Computed values

Sr2Zn2Si3 (Cmcm)
functional: DFT (r2SCAN)
average interband ε₂ between 800 and 2500 nm: 17

Ti2Ni3Si (P63/mmc)
functional: DFT (r2SCAN)
average interband ε₂ between 800 and 2500 nm: 47